DFT results

PBE+D3(BJ) predicts that S3 Te1 Ti1 W1 (space group P3m1, trigonal) has a theoretical density of 6.566 g/cm3, a mean nearest-neighbour distance of 2.470 Å, an a-axis length of 3.243 Å, a lattice constant c of 12.65 Å and an average of the 6 shortest interatomic distances from the Ti site of 2.592 Å.